Li3BiS3 [R-3]
functional: r²SCAN shifted to the HSE06 gap
zero-frequency electronic refractive index: 2.54
optical dielectric constant: 6.44
real refractive index (589 nm): 2.76
optical anisotropy Δn in the long-wavelength limit: 0.047
optical birefringence at 589 nm: 0.048
reciprocal dispersive power: 8.8

RuNp3Rb2O12 [R-3m]
functional: HSE06
computed band gap Eg: 1.45 eV

TiCu3Te3Se [R3m]
functional: r²SCAN+rVV10
Cu 3d partial density of states at the Fermi level per eV per Cu atom: 0.65
Ti 3d partial density of states at the Fermi level per eV per Ti atom: 1.18
Te 5s partial density of states at the Fermi level per eV per Te atom: 0.005
Te 5p partial density of states at the Fermi level per eV per Te atom: 1.17
Se 4p partial density of states at the Fermi level per eV per Se atom: 0.55

tetragonal thallium monosulfide [I4/mcm]
functional: r²SCAN+rVV10
DOS effective mass md* of the conduction band: 0.84 m0
Nc at 300 K: 1.9e+19 per cm³
E_CB2 − E_CB1: 1.18 eV
effective hole mass: 0.54 m0
mdh*: 0.57 m0
effective density of states in the valence band at 300 K: 1.1e+19 per cm³
expt.: hole mass 0.11 m_e (tetragonal, density-of-states)

ZrPbCl6 [C2/m]
functional: HSE06
computed band gap Eg: 4.06 eV

Zr2V3Si [P63/mmc]
functional: r2SCAN
Zr 4d partial density of states at the Fermi level per eV per Zr atom: 0.63
V 3d partial density of states at the Fermi level per eV per V atom: 0.61
Si 3p partial density of states at the Fermi level per eV per Si atom: 0.18

Ba2Fe2As2N [C2/m]
functional: r2SCAN
ΔE_hull: 0.0 meV per atom
atomization energy per atom: 4.29 eV atom⁻¹
density: 5.89 g/cc

FeBi4S7 [C2/m]
functional: r²SCAN shifted to the HSE06 gap
zero-frequency electronic refractive index: 3.25
optical dielectric constant: 10.5
real refractive index (589 nm): 3.80
optical anisotropy Δn in the long-wavelength limit: 0.394
optical birefringence at 589 nm: 0.800
direct absorption edge (α = 1 μm⁻¹): 2.05 eV

Ti8C3As2N3 [P-3m1]
functional: r2SCAN
ρλ along the worst axis: 23.9 ×10⁻¹⁶ Ω m²

LaC [C2/m]
functional: r²SCAN+rVV10
interband imaginary permittivity ε″ at 3 eV: 3.8
interband imaginary permittivity ε″ at 5 eV: 5.6

Rb2KUO4 [C2/m]
functional: r²SCAN+U
DOS effective mass md* of the conduction band: 20 m0
Nc at 300 K: 2.3e+21 per cm³
CB1–CB2 separation within the CBM spin channel: 0.11 eV
mdh*: 33 m0
effective density of states in the valence band at 300 K: 4.7e+21 per cm³
separation of the two highest valence bands in the VBM spin channel: 1.14 eV

FeCuSn4 [I4/mcm]
functional: r²SCAN + SOC
magnetocrystalline anisotropy coefficient: 0.55 MJ/m³
magneto-crystalline anisotropy energy E_MCA: 0.42 meV per magnetic atom

Be13Pa [Fm-3c]
functional: r2SCAN
elastic tensor component C11: 313 GPa
elastic tensor component C12: 33.3 GPa
elastic tensor component C44: 132 GPa

Y2NiRh2Si3 [Amm2]
functional: r2SCAN
interband imaginary permittivity ε″ at 0.5 eV: 58
interband imaginary permittivity ε″ at 0.75 eV: 37
interband imaginary permittivity ε″ at 1 eV: 32
interband imaginary permittivity ε″ at 1.25 eV: 26
interband imaginary permittivity ε″ at 1.5 eV: 19
interband imaginary permittivity ε″ at 2 eV: 15

Rb2SnP2 [Ibam]
functional: r²SCAN+rVV10
V/N: 33.5 Å³/atom

NbNi3Au2 [Cmmm]
functional: r2SCAN
computed energy gap including spin-orbit interaction: 0.00 eV

CsBr2 [I4/mmm]
functional: r²SCAN+rVV10 shifted to the HSE06 gap
computed absorption onset energy minus bandgap: 0.01 eV
direct absorption edge (α = 10 μm⁻¹): 2.63 eV
direct contribution to the absorption coefficient at 589 nm: 0.00 per μm
η_max of an ideal 0.5 μm thick solar cell (direct transitions only): 10.2 %

MnCsSbSe3 [Cmc21]
functional: r²SCAN+rVV10
number of 5p electrons per antimony atom in filled states: 2.4
number of 4p electrons per selenium atom in filled states: 4.8
selenium 4p band centre (filled states only, valence band top at zero): -2.53 eV

TaLiCs2Se4 [Fddd]
functional: r²SCAN+rVV10
average atomic basin volume of cesium from Bader analysis: 40.6 Å3
average atomic basin volume of lithium from Bader analysis: 3.6 Å3
average atomic basin volume of tantalum from Bader analysis: 16.1 Å3
average atomic basin volume of selenium from Bader analysis: 43.2 Å3

hexagonal lithium antimonide [P63/mmc]
functional: r2SCAN
DOS effective mass md* of the conduction band: 0.48 m0
Nc at 300 K: 8.3e+18 per cm³
E_CB2 − E_CB1: 3.56 eV
effective hole mass: 0.76 m0
mdh*: 1.5 m0
effective density of states in the valence band at 300 K: 4.4e+19 per cm³

VBaN3 [P21/m]
functional: r2SCAN
interband imaginary permittivity ε″ at 0.5 eV: 3.8
interband imaginary permittivity ε″ at 0.75 eV: 5.0
interband imaginary permittivity ε″ at 1 eV: 5.5
interband imaginary permittivity ε″ at 1.25 eV: 7.7
interband imaginary permittivity ε″ at 1.5 eV: 11
interband imaginary permittivity ε″ at 2 eV: 8.5

C5H9N3 [P21/c]
functional: HSE06
computed Eg (direct): 6.07 eV
computed energy gap including spin-orbit interaction: 6.05 eV

Pd6MgSi4 [P-6m2]
functional: r2SCAN
interband imaginary permittivity ε″ at 0.5 eV: 49
interband imaginary permittivity ε″ at 0.75 eV: 40
interband imaginary permittivity ε″ at 1 eV: 37
interband imaginary permittivity ε″ at 1.25 eV: 34
interband imaginary permittivity ε″ at 1.5 eV: 24
interband imaginary permittivity ε″ at 2 eV: 14

In4La3Si [I4/mcm]
functional: r2SCAN
unscreened intraband plasma energy: 2.27 eV
smallest principal value of unscreened ħω_p: 2.20 eV
energy of the lowest plasmon mode: 12.11 eV
localized surface plasmon resonance quality factor −ε1/ε2 at 633 nm: 0.00
absorptance averaged over the solar spectrum in the opaque limit: 42 %
fraction of daylight transmitted by a 10-nm-thick film: 27 %